DFT (PBEsol) run on Ni6Ge2Si [P-62m], (10-10) surface, 16.7 Å film finished: WF = 4.94 eV